DFT results

Calculations on Al3GaLa [I4mm] with DFT-r2SCAN yield an elastic shear modulus of 34 GPa and a Young's modulus (Y) of 90 GPa. Calculations on the FeRe2Ge(111) surface [I-4m2] with DFT-r2SCAN yield a surface energy per unit area of 1.77 J/m^2. With DFT-r2SCAN, we obtain for Cu16FeMo7O32 [P1] a maximum local magnetic moment of 3.12 μ_B, a saturation magnetic polarisation Js of 0.03 T and an E(lowest non-FM order) − E(FM) of 2 meV per magnetic atom. With r²SCAN+rVV10, we obtain for hexagonal MnSb a volumetric mass density of 6.93 g/cm^3, a cohesive energy of 3.37 eV/atom and an electronic DOS g(EF) of 0.403 per eV per atom. In experiments on MnSb (P63/mmc), the density is 6.9 g/cm³ (hexagonal, 298 K).